Within DFT-HSE06, H interstitial near the o-HfO$_2$(100)/a-Al$_2$O$_3$ interface (site in a-Al$_2$O$_3$ at 0.2 Å from interface no. 1, bound to 1 O in the +1 state and to 2 Al in the -1 state) (remark: one site in one model; a metastable level; the H stays a proton, with its electrons on the stack's own atoms; its depth differs with its charge; this method missed its lab check; includes rebonding) is found to have a vertical level above valence band of orthorhombic HfO2 (charge -1 to 0) of 0.41 eV, a relaxation energy after the vertical transition (charge -1 to 0) of 2.22 eV and a mass-weighted displacement ΔQ between the charge states (0/-1) of 9.0 amu^½ Å.
V_O near the orthorhombic HfO$_2$(100)/amorphous SiO$_2$ interface (o-HfO$_2$, d = 0.7 Å from interface 1, 2 Hf neighbours) was studied in DFT-HSE06 (remark: one site in one model; a lower state of another sort isn't counted; this method missed its lab check; includes rebonding), where its vertical level above valence band of orthorhombic HfO2 (charge +2 to +1) equals 5.88 eV, its relaxation energy after the vertical transition (charge +2 to +1) equals 1.45 eV, its vertical level above valence band of orthorhombic HfO2 (charge +1 to +2) equals 2.87 eV, its relaxation energy after the vertical transition (charge +1 to +2) equals 1.56 eV and its mass-weighted displacement ΔQ between the charge states (+2/+1) equals 5.7 amu^½ Å.